Calculated properties

Calculations on a Ga atom (neighbours O at 1.79, 1.81 and 1.90 Å; H at 1.69 Å; nearest metal Ga at 3.11 Å; 1.69 Å from the defect) at an O vacancy holding two H (charge +2; as one H on metal and a hydroxyl; the missing O was bonded to 2 In and 1 Ga; nearest metals Ga at 1.8 Å, In at 2.1 Å, In at 2.5 Å, Ga at 2.9 Å and Zn at 3.1 Å) in amorphous mixed oxide of indium, gallium and zinc in the atomic proportions 2:3:1 with LAK on r2SCAN geometries (remark: such values missed their lab check; a learned potential made the glass; the sign means little, as η is near 1) yield a ⁷¹Ga quadrupolar coupling constant C_Q of -24.3 MHz and an electric field gradient asymmetry parameter of 0.99.

With LAK on r2SCAN geometries, we obtain for a Ga atom (bonded to 4 O; to 5 O without the defect; 2.18 Å from the defect) at an O vacancy with one H 2.1 Å away (charge +1; as H on metal; the missing O was bonded to 3 Ga; the metals nearest to the vacant site are Ga at 1.9 Å, Ga at 2.2 Å, Ga at 2.4 Å, Zn at 2.6 Å and Zn at 2.7 Å) in amorphous Ga-Zn oxide (Ga:Zn = 1:2) (remark: such values missed their lab check; a learned potential made the glass) a ⁷¹Ga quadrupolar coupling constant C_Q of -12.5 MHz.

With r2SCAN meta-GGA, we obtain for a Ga atom (bonded to 4 O; 3.74 Å from the defect) at interstitial H (charge -1; as H on metal; nearest metals Zn at 1.7 Å, Ga at 1.7 Å, Ga at 2.6 Å, Ga at 2.6 Å and Ga at 3.3 Å) in amorphous GaZnO_x (Ga/Zn = 5/1) (remark: such values missed their lab check; a learned potential made the glass; usually not the lowest form at this charge) a ⁷¹Ga quadrupolar coupling constant C_Q of 31.3 MHz and an electric field gradient asymmetry parameter of 0.70.

With r2SCAN meta-GGA, we obtain for a Ga atom (bonded to 4 O at 1.84 to 1.87 Å) (the higher in coupling of 2 such) in amorphous Ga-Zn oxide (Ga:Zn = 1:1) (defect-free, quenched sample 7) (remark: such values missed their lab check; a learned potential made the glass) a ⁷¹Ga quadrupolar coupling constant C_Q of 15.8 MHz and an electric field gradient asymmetry parameter of 0.29.

With r2SCAN meta-GGA, we obtain for a Ga atom (bonded to 5 O; 2.47 Å from the defect) at an O vacancy (charge +2; the missing O was bonded to 2 In and 2 Ga; nearest metals In at 2.1 Å, Ga at 2.2 Å, In at 2.2 Å, Ga at 2.5 Å and Ga at 3.7 Å) in amorphous InGaO_x (In/Ga = 2/1) (remark: such values missed their lab check; a learned potential made the glass) a ⁷¹Ga quadrupolar coupling constant C_Q of 17.7 MHz and an electric field gradient asymmetry parameter of 0.54.

Calculations on a Ga atom (bonded to 4 O; 3.97 Å from the defect) at an O vacancy holding one H (charge +1; as H on metal; the missing O was bonded to 1 Ga and 3 Zn; nearest metals Ga at 1.8 Å, Zn at 2.0 Å, Zn at 2.5 Å, Zn at 2.7 Å and Ga at 3.2 Å) in amorphous GaZnO_x (Ga/Zn = 1/5) with LAK on r2SCAN geometries (remark: such values missed their lab check; a learned potential made the glass) yield a ⁷¹Ga quadrupolar coupling constant C_Q of -15.5 MHz.

Calculations on a Ga atom (neighbours O at 1.86, 1.90, 1.90, 1.91 and 2.05 Å; nearest metal Ga at 2.67 Å; 2.1 Å from the defect) at an O vacancy (charge +2; the missing O was bonded to 3 Ga; nearest metals Ga at 2.1 Å, Ga at 2.5 Å, Ga at 2.8 Å, Ga at 3.1 Å and Ga at 3.2 Å) in amorphous In-Ga oxide (In:Ga = 1:5) with HSE06 on r2SCAN geometries (remark: such values missed their lab check; a learned potential made the glass) yield a ⁷¹Ga quadrupolar coupling constant C_Q of 26.0 MHz and an electric field gradient asymmetry parameter of 0.85.

With r2SCAN meta-GGA, we obtain for a Ga atom (bonded to 4 O; 2.85 Å from the defect) at an O vacancy with one H 4.2 Å away (charge -1; as H on metal; the missing O was bonded to 1 In and 2 Ga; the metals nearest to the vacant site are Zn at 1.7 Å, In at 1.8 Å, In at 2.3 Å, In at 2.4 Å and Ga at 3.5 Å) in amorphous mixed oxide of indium, gallium and zinc in the atomic proportions 4:1:1 (remark: such values missed their lab check; a learned potential made the glass; metals trap two of the electrons, and in HSE06 such forms are almost never as stable as charge +1) a ⁷¹Ga quadrupolar coupling constant C_Q of 18.8 MHz and an electric field gradient asymmetry parameter of 0.41.

Calculations on a Ga atom (bonded to 4 O; 3.20 Å from the defect) at an O vacancy holding one H (charge +1; as H on metal; the missing O was bonded to 3 Ga; nearest metals Ga at 1.9 Å, Ga at 2.3 Å, Ga at 2.7 Å, Ga at 2.9 Å and Ga at 2.9 Å) in amorphous InGaO_x (In/Ga = 1/2) with LAK on r2SCAN geometries (remark: such values missed their lab check; a learned potential made the glass) yield a ⁷¹Ga quadrupolar coupling constant C_Q of -20.1 MHz.

Calculations on a Ga atom (bonded to 4 O; 3.05 Å from the defect) at an O vacancy (charge 0; the missing O was bonded to 1 Ga and 3 Zn; nearest metals Zn at 1.5 Å, Ga at 2.2 Å, Zn at 2.4 Å, Zn at 2.6 Å and Ga at 3.1 Å) in amorphous In-Ga-Zn oxide (In:Ga:Zn = 1:3:6) with HSE06 on r2SCAN geometries (remark: such values missed their lab check; a learned potential made the glass; it may ionize in a larger cell) yield a ⁷¹Ga quadrupolar coupling constant C_Q of -16.8 MHz.

With HSE06 on r2SCAN geometries, we obtain for a Ga atom (bonded to 4 O at 1.83 to 1.88 Å) in amorphous GaZnO_x (Ga/Zn = 2/1) (defect-free quenched configuration #4) (remark: such values missed their lab check; a learned potential made the glass) a ⁷¹Ga quadrupolar coupling constant C_Q of 6.3 MHz.

Calculations on a Ga atom (bonded to 4 O; 3.20 Å from the defect) at two interstitial H from a split H2 (charge 0; as one H on metal and a hydroxyl; the metals nearest to either H are In at 1.9 Å, In at 2.4 Å, Ga at 2.4 Å, In at 2.5 Å and In at 2.9 Å) in amorphous InGaO_x (In/Ga = 3/1) with HSE06 on r2SCAN geometries (remark: such values missed their lab check; a learned potential made the glass) yield a ⁷¹Ga quadrupolar coupling constant C_Q of 12.5 MHz.